Simulation summary

LiMg2In [P4/mmm] / r2SCAN, from the optical spectrum / conduction-electron plasma energy 7.28 eV
Na3Dy(BO3)2 [P212121] / r²SCAN / ρ 3.95 g/cc / formation energy with respect to competing phases 8 meV/atom
Cs2PbS3 [Cmcm] / r2SCAN+rVV10 / total magnetic moment per atom 0.00 Bohr magnetons per atom
HfW3O8 [P3m1] / HSE / enthalpy of formation -2.32 eV per atom
Li2SrAl [Fm-3m] / r²SCAN / volume per atom 23.8 Å³/atom
chalcopyrite copper aluminium disulphide [I-42d] / GGA-PBEsol / total magnetic moment per atom 0.00 Bohr magnetons per atom
BaCd2Pb2 [I4/mmm] / r²SCAN / volume per atom 31.7 Å³/atom
Na8Ni3Ga4 [P4/nmm] / r2SCAN+rVV10 / energy width of the hyperbolic regime 0.00 eV / CIE 1976 a,b chroma 15 / L* value 86 / CIE a* 3 / b* value 14 / lowest principal plasma energy 3.69 eV
delafossite YCuO2 [R-3m] / r2SCAN+rVV10 / theoretical bandgap energy 2.88 eV [measured: YCuO2 (phase not stated): optical gap 3.5 eV]
Li4MnVO8 [F-43m] / r²SCAN / total magnetic moment per atom 0.00 Bohr magnetons per atom
Ca3Sc2Ti3O12 [Ia-3d] / HSE06, on the structure from r2SCAN, of the electrons alone, at long wavelengths / n_HSE06 1.922 / Δn (HSE06) 0.000
H20Si17O7F14 [P1] / HSE / theoretical bandgap energy 4.63 eV
strontium disulfide [I4/mcm] / HSE / theoretical direct gap E_g^dir 2.98 eV / ρ 3.50 g/cc / formation energy with respect to competing phases 30 meV/atom
YAgCd [P-62m], (0001) surface plane / GGA-PBEsol / surface energy per unit area 1.18 J/m²
thortveitite-type dicalcium diarsenate / r2SCAN with independent particles and G0W0's gap / ion-clamped dielectric constant within the independent-particle approximation (IPA) 2.66 / Abbe's number 71.5 / polarization anisotropy of the absorption onset 0.70 eV / α at λ = 230 nm 0.00 per μm
HfZrN2Se [P-3m1] / r²SCAN / total magnetic moment per atom 0.00 Bohr magnetons per atom